{"formula": "magnesium tetraborate", "sg": "Ama2", "case": "(100) surface", "xc": "r²SCAN+rVV10", "surface energy [J/m²]": 0.7}
{"formula": "ZnGa₆PbAs₈", "sg": "F4̄3m", "case": "(210) surface", "xc": "DFT-r2SCAN", "surface energy [J/m²]": 0.8}
{"formula": "Ba₂ReO₄", "sg": "I4/mmm", "case": "(001) surface", "xc": "DFT-r2SCAN", "surface energy [J/m²]": 0.5}
{"formula": "SiCO₄", "sg": "I4̄", "case": "(112) surface", "xc": "DFT-r2SCAN", "surface energy [J/m²]": 1.2}
{"formula": "strontium bromide", "sg": "Pbca", "case": "(211) surface", "xc": "DFT-r2SCAN", "surface energy [J/m²]": 0.2}
{"formula": "breithauptite (NiSb)", "sg": "P63/mmc", "case": "(20-21) surface, no spin", "xc": "DFT-r2SCAN", "surface energy [J/m²]": 0.9}
{"formula": "S", "sg": "R-3", "case": "(4-3-11) surface", "xc": "r²SCAN+rVV10", "surface energy [J/m²]": 0.2}
{"formula": "KLa4AlTi2O12", "sg": "P4/mmm", "case": "(001) surface", "xc": "DFT-r2SCAN", "surface energy [J/m²]": 0.3}